InGaZnO4 in a low-density amorphous state at 5.24 g/cm³, Zn atom (neighbours O at 1.97, 1.98 and 1.99 Å; nearest metal Ga at 2.89 Å; 1.79 Å from the defect) at an O vacancy holding one H (charge 0; as H on metal; the missing O was bonded to 1 Ga and 2 Zn; nearest metals Ga at 1.7 Å, Zn at 1.8 Å, Zn at 1.8 Å, In at 3.1 Å and Zn at 3.5 Å)
functional: r2SCAN
remark: a learned potential made the glass; it may ionize in a larger cell; this form is never the stable one in HSE06
integrated s spin density within the atom's PAW sphere: 0.063 electrons
p component of the local spin magnetization in the PAW sphere: 0.046 electrons
d-projected spin population within the atomic PAW sphere: 0.002 electrons